Calculated properties

formula	space group	theory	result
GaMnGd3S7	No. 173	DFT-r2SCAN	band gap pressure coefficient -14.8 meV/GPa; calculated slope of Eg versus the natural logarithm of volume 0.92 eV; calculated hydrostatic deformation potential of the lowest direct gap (dE/d ln V) 0.81 eV; log-log slope of magnetic moment versus volume 0.04; inverse volume compressibility 62.1 GPa
CuBiOS	No. 20	DFT-r2SCAN	band gap pressure coefficient 76.5 meV/GPa; calculated slope of Eg versus the natural logarithm of volume -4.58 eV; calculated hydrostatic deformation potential of the lowest direct gap (dE/d ln V) -3.79 eV; inverse volume compressibility 59.9 GPa
In2MoO10Te2	No. 14	r²SCAN+rVV10	band gap pressure coefficient -33.1 meV/GPa; calculated slope of Eg versus the natural logarithm of volume 1.78 eV; inverse volume compressibility 53.9 GPa
half-Heusler RhTiSb	-	DFT-r2SCAN	band gap pressure coefficient 4.1 meV/GPa; calculated slope of Eg versus the natural logarithm of volume -0.64 eV; calculated hydrostatic deformation potential of the lowest direct gap (dE/d ln V) -2.11 eV; inverse volume compressibility 155 GPa
VPO4·2H2O	No. 14	r²SCAN+U	band gap pressure coefficient 14.7 meV/GPa; calculated slope of Eg versus the natural logarithm of volume -1.02 eV; calculated hydrostatic deformation potential of the lowest direct gap (dE/d ln V) -0.78 eV; log-log slope of magnetic moment versus volume 0.05; inverse volume compressibility 69.3 GPa
C9H9Cl2NO	No. 2	r²SCAN+rVV10	band gap pressure coefficient -69.4 meV/GPa; calculated slope of Eg versus the natural logarithm of volume 0.75 eV; calculated hydrostatic deformation potential of the lowest direct gap (dE/d ln V) 0.75 eV; inverse volume compressibility 10.8 GPa
Cs2Co(SO4)2·6H2O Tutton's salt	-	r²SCAN+U	band gap pressure coefficient 3.6 meV/GPa; calculated slope of Eg versus the natural logarithm of volume -0.10 eV; calculated hydrostatic deformation potential of the lowest direct gap (dE/d ln V) -0.08 eV; log-log slope of magnetic moment versus volume -0.01; inverse volume compressibility 27.1 GPa
CrCoSi	Pnma	DFT-r2SCAN	band gap pressure coefficient 15.1 meV/GPa; calculated slope of Eg versus the natural logarithm of volume -2.52 eV; calculated hydrostatic deformation potential of the lowest direct gap (dE/d ln V) -3.12 eV; log-log slope of magnetic moment versus volume 1.43; inverse volume compressibility 167 GPa
Li4PbO4	Cmcm	DFT-r2SCAN	band gap pressure coefficient 10.6 meV/GPa; calculated slope of Eg versus the natural logarithm of volume -0.75 eV; calculated hydrostatic deformation potential of the lowest direct gap (dE/d ln V) -0.75 eV; inverse volume compressibility 70.7 GPa
V4O7F5	P1	r²SCAN+U	band gap pressure coefficient -29.4 meV/GPa; calculated slope of Eg versus the natural logarithm of volume 0.88 eV; calculated hydrostatic deformation potential of the lowest direct gap (dE/d ln V) 0.76 eV; log-log slope of magnetic moment versus volume 0.09; inverse volume compressibility 30.0 GPa
Nb4InTe4Se4	No. 160	r²SCAN+rVV10	band gap pressure coefficient -21.2 meV/GPa; calculated slope of Eg versus the natural logarithm of volume 1.20 eV; calculated hydrostatic deformation potential of the lowest direct gap (dE/d ln V) -0.01 eV; log-log slope of magnetic moment versus volume 1.83; inverse volume compressibility 56.6 GPa
CuKPO4	No. 64	DFT-r2SCAN	band gap pressure coefficient 6.0 meV/GPa; calculated slope of Eg versus the natural logarithm of volume -0.25 eV; calculated hydrostatic deformation potential of the lowest direct gap (dE/d ln V) 0.11 eV; log-log slope of magnetic moment versus volume 0.07; inverse volume compressibility 42.1 GPa
C7H7MnN7O	Cc	r²SCAN+rVV10	band gap pressure coefficient -36.4 meV/GPa; calculated slope of Eg versus the natural logarithm of volume 0.60 eV; calculated hydrostatic deformation potential of the lowest direct gap (dE/d ln V) 0.99 eV; log-log slope of magnetic moment versus volume 0.01; inverse volume compressibility 16.5 GPa
SnCrLaSrO6	No. 7	r²SCAN+U	band gap pressure coefficient 19.7 meV/GPa; calculated slope of Eg versus the natural logarithm of volume -3.40 eV; calculated hydrostatic deformation potential of the lowest direct gap (dE/d ln V) -3.30 eV; log-log slope of magnetic moment versus volume 0.14; inverse volume compressibility 173 GPa
Nb2Ti2La2Ba3O15	No. 164	DFT-r2SCAN	band gap pressure coefficient 17.2 meV/GPa; calculated slope of Eg versus the natural logarithm of volume -2.37 eV; inverse volume compressibility 138 GPa
AgAlTeSe	Cc	r²SCAN+rVV10	band gap pressure coefficient 64.6 meV/GPa; calculated slope of Eg versus the natural logarithm of volume -3.57 eV; calculated hydrostatic deformation potential of the lowest direct gap (dE/d ln V) -3.57 eV; inverse volume compressibility 55.2 GPa